Computed values

Compound  Space group  System  Theory  Remark  Result
NbRh  P4/mmm  Sc substituting for Nb, 1 in 16  r2SCAN+rVV10  -  density of states within about 0.4 eV of the Fermi level 0.824 states/eV per atom
NbMnFeAl  F-43m  -  PBEsol+DMFT  -  largest lasting moment of a d shell in the paramagnet 1.371 μB; largest instantaneous moment of a d shell 2.326 μB
Sc₃Ir₂Zn  P4/mmm, #123  (101) slab, film thickness 9.1 Å  r²SCAN  -  surface energy 2.16 J/m²
CdZnS₂  P-4m2, #115  (100) slab, film thickness 5.9 Å  r²SCAN  -  surface energy 0.53 J/m²
K2NbSnO6  Fm-3m  neutral Sn vacancy, 40-atom cell  mBEEF  -  density of states within about 0.4 eV of the Fermi level 0.329 states/eV per atom
Ti₂IrSi₂  P4/mbm, #127  (100) slab, film thickness 12.2 Å  N12  -  surface energy 2.72 J/m²
Al₂AsBi  I-42d, #122  (110) slab, film thickness 6.4 Å  r²SCAN  -  electron affinity 4.77 eV
silver thioarsenate (Ag₃AsS₄)  Pmn2₁, #31  substitutional Zn impurity at the As site, site fraction 1/4  r2SCAN+D3(BJ)  -  theoretical widest gap near the Fermi level 0.640 eV; theoretical gap between filled and empty levels 0.000 eV
RuRh₂Pt  I4/mmm, #139  (100) slab, film thickness 5.7 Å  r²SCAN  -  mean distance to the nearest neighbour 2.635 Å; distance between the film's outermost nuclei 3.706 Å; shortest distance between two atoms 2.621 Å
WMo₅Al₂  P-4m2, #115  -  MS0  -  density of states within about 0.4 eV of the Fermi level 0.427 states/eV per atom
Zr3Fe2Cu  P4/mmm  -  WC  doubtful: it includes the strain energy of another functional's geometry  formation energy -0.19 eV per atom
half-Heusler TaCoSn  F-43m  (110) surface, 6.2 Å film  r²SCAN  -  mean distance to the nearest neighbour 2.502 Å; distance between the film's outermost nuclei 4.551 Å; shortest distance between two atoms 2.433 Å
PtPd₂Ge₄  R-3m, #166  -  PET-MAD-S 1.6 (machine-learned potential)  -  formation energy -0.29 eV per atom
HfZr3Nb2V2N8  P1  -  r²SCAN  -  volume 11.0 Å³ per atom
CaIrO3  Cmcm  -  r2SCAN+rVV10  -  density of states within about 0.4 eV of the Fermi level 0.508 states/eV per atom
Pb₃GeSi₄C₄Sn₄  C2, #5  -  GGA-PBEsol  doubtful: it relaxed to a cell whose proportions differ from the given one's by over 8%  volume 20.0 Å³ per atom
Sr₄Ni₂AgAuAl₈  Cm, #8  -  r²SCAN  -  mean distance from Au to its 6 nearest neighbours 2.617 Å; mean distance from Ag to its 6 nearest neighbours 2.636 Å
Au₅Sn  R32, #155  substitutional Hf impurity at the Au site (next to 10 Au and 2 Sn), site fraction 1/20  r²SCAN  doubtful  substitution energy -1.27 eV
AuSn  Pnma, #62  (100) slab, film thickness 8.7 Å  TM  doubtful: it includes the strain energy of another functional's geometry  surface energy 0.84 J/m²
CaMg₅Cu₂  Immm, #71  -  r²SCAN  -  lattice constant a 4.100 Å; lattice constant b 8.202 Å; lattice constant c 10.24 Å; density 2.785 g/cm³; mean distance to the nearest neighbour 2.741 Å; shortest distance between two atoms 2.658 Å
MgScTaO₅  Amm2, #38  substitutional S impurity at the O site (site 2 of 6), site fraction 1/30  HSE  -  substitution energy 4.67 eV
LiFeO3  P1  -  HISS  not the ground state  theoretical widest gap near the Fermi level 2.898 eV; theoretical gap between filled and empty levels 2.898 eV; largest spin moment on one atom 2.783 μB
potassium hexabromoiridate(IV) (K₂IrBr₆)  C2/m, #12  -  PBEsol+SOC  -  magnetic moment 0.00 μB per atom
Ag₂MnGeTe₄  I-42m, #121  -  HSE  -  largest spin moment on one atom 4.460 μB